Computed values

| Compound | Symmetry | System | experimental value | Functional | Remark | Result |
|---|---|---|---|---|---|---|
| YAgP2Se6 | P-31c, No. 163 | - | - | r²SCAN+rVV10 | - | vibrational free energy at 50 K 31 meV/atom; vibrational free energy at 100 K 24 meV/atom; vibrational free energy at 200 K 0.0 meV/atom; vibrational free energy at 298 K -35 meV/atom; vibrational free energy at 600 K -185 meV/atom; vibrational free energy at 1000 K -443 meV/atom |
| Sr2WO5 | Pnma, No. 62 | - | - | DFT-r2SCAN | - | average electronic dielectric constant 4.09 |
| As2TeSe2 | C2/m | - | - | r²SCAN+rVV10 | without LO-TO splitting | top zone-centre optical mode 241 cm-1 |
| Ca4Cu3Zn2P5 | P63/mmc, No. 194 | electrons | - | HSE06 + SOC | - | thermopower at room temperature for a doping level of 1e+18 cm⁻³ -578 uV/K; thermopower at room temperature for a doping level of 1e+19 cm⁻³ -380 uV/K; thermopower at room temperature for a doping level of 1e+20 cm⁻³ -191 uV/K; thermopower at room temperature for a doping level of 1e+21 cm⁻³ -65 uV/K |
| SrTi2O5 | C2 | electrons | - | r²SCAN + SOC | - | thermopower at 900 K for a doping level of 1e+18 cm⁻³ -663 uV/K; thermopower at 900 K for a doping level of 1e+19 cm⁻³ -465 uV/K; thermopower at 900 K for a doping level of 1e+20 cm⁻³ -271 uV/K; thermopower at 900 K for a doping level of 1e+21 cm⁻³ -105 uV/K |
| orthorhombic NaClO4 | Cmcm | - | refractive index 1.4617 (orthorhombic, single listed value), size of the birefringence 0.012 | DFT-r2SCAN | - | electronic contribution to the dielectric constant 2.17; lattice contribution to the permittivity ε_latt 2.70; refractive index 1.47; Δn 0.015; reflectance in the transparent region below the gap 0.037; high-frequency polarizability α_∞ 5.31 Å³ per formula unit |
| Zn3(AsO4)2·4H2O | P-1 | electrons | - | HSE06 + SOC | - | largest ratio of power factor to scattering time at room temperature 2.7 ×10¹⁰ W/(m K² s); largest ratio of power factor to scattering time at 600 K 7.6 ×10¹⁰ W/(m K² s); largest ratio of power factor to scattering time at 900 K 14 ×10¹⁰ W/(m K² s) |
| AuI | P42/ncm | holes | - | HSE06 + SOC | - | (PF/τ)_max (300 K, abs(S) ≥ 100 μV/K) 3.0 ×10¹⁰ W/(m K² s); (PF/τ)_max (600 K, abs(S) ≥ 100 μV/K) 8.3 ×10¹⁰ W/(m K² s) |